Computed values

Q: What does BEEF-vdW give for trigonal IrRhCoCu in P3m1, trigonal (parallel spins)?
A: The total magnetic moment per atom is 0.79 μ_B/atom.

Task: estimate the GGA-PBEsol result for monoclinic SrAg2IrF8 in P2/m, monoclinic (using the BaAg2IrF8 cell parameters).
Answer: total magnetic moment per atom 0.08 μ_B/atom